{"compound": "SrTe", "space_group": "F-43m", "method": "DFT (LDA)", "remark": "doubtful: it includes the strain energy of another functional's geometry", "energy relative to the rocksalt structure [meV/atom]": 370.6}
{"compound": "B2 strontium monoxide", "method": "AM05", "energy relative to the rocksalt structure [meV/atom]": 384.9}
{"compound": "CaO", "space_group": "Cmcm", "method": "hybrid DFT (HSE06)", "remark": "doubtful: it includes the strain energy of another functional's geometry", "energy relative to the rocksalt structure [meV/atom]": 87.55}
{"compound": "titanium(III) nitride", "space_group": "P63/mmc, #194", "system": "initial structure: NiAs type", "method": "hybrid DFT (HSE06)", "remark": "doubtful: it includes the strain energy of another functional's geometry", "energy relative to the rocksalt structure [meV/atom]": 218.4}
{"compound": "baria", "space_group": "P63/m, #176", "method": "PBEsol+D3(BJ)", "energy relative to the rocksalt structure [meV/atom]": 303.3}